First-principles data

Si(nPr)Cl3 adsorbed on amorphous SiO2 with 4.1 Si-CH3 per nm², coverage 0.69 per nm², intact | r2SCAN+rVV10 (remark: one small patch, and a learned potential made the glass) | deformation energy of the surface 0.03 eV | deformation energy of the adsorbate 0.03 eV | interaction energy of the deformed adsorbate and surface -0.63 eV | nonlocal dispersion term of the adsorption energy -0.51 eV